Calculated properties

SrPt3Ga4 (P4/mmm), substitutional nickel on the platinum site (NiPt) (5-fold site), doped with 8.33% nickel by r2SCAN meta-GGA → DOS within ~0.4 eV of E_F 0.399 states/eV per atom
Y2Pt2Ga2Sn (P1) by r2SCAN meta-GGA → DOS within ~0.4 eV of E_F 0.454 states/eV per atom, mixing energy relative to Y2Pt2Ga3 and Y2Pt2Sn3 in the C2/m structure -0.908 meV per atom
TiRh3 (Pm-3m) by optB86b-vdW → DOS within ~0.4 eV of E_F 0.901 states/eV per atom
ordered PtS0.8Se0.6Te0.6 (P3m1) by rVV10 (remark: doubtful: the average over energy may be far from the value at the Fermi level itself, and can even change the other way) → DOS within ~0.4 eV of E_F 0.318 states/eV per atom
MnPd5As (P4/mmm), substitutional germanium on the arsenic site (GeAs), site fraction 1/4 by HSE06 hybrid DFT → DOS within ~0.4 eV of E_F 0.243 states/eV per atom, degree of spin polarisation around E_F 16.76 %, total magnetic moment per cell 18.62 Bohr magnetons, maximum atom-resolved spin moment 4.531 Bohr magnetons
Ga2Al4N3As3 (P3m1), substitutional mercury on the aluminum site (HgAl) (next to 4 As), site fraction 1/12 by optB86b-vdW → DOS within ~0.4 eV of E_F 0.134 states/eV per atom
Sc2Ag3 (I4/mmm), substitutional cadmium on the silver site (CdAg) (next to 9 Ag and 5 Sc), site fraction 1/15 by r2SCAN+SOC → DOS within ~0.4 eV of E_F 0.634 states/eV per atom
Ti2Co (Fd-3m), substitutional niobium on the titanium site (NbTi) (6-fold site), site fraction 1/16 by DFT-LDA → DOS within ~0.4 eV of E_F 1.289 states/eV per atom
HfTaPd6 (P63/mmc) by HSE06 hybrid DFT → DOS within ~0.4 eV of E_F 0.225 states/eV per atom
PdNb2TeSe5 (Cm) by rev-vdW-DF2 → DOS within ~0.4 eV of E_F 0.232 states/eV per atom
ordered Hf0.125Ti0.875N (C2/m), substitutional molybdenum on the titanium site (MoTi) (site 4 of 4), site fraction 1/21 by r2SCAN+SOC → DOS within ~0.4 eV of E_F 0.408 states/eV per atom
Pd2Au (I4/mmm), neutral antisite gold on the palladium sublattice (AuPd), periodic cell with 27 atoms by MS-PBEl → DOS within ~0.4 eV of E_F 1.149 states/eV per atom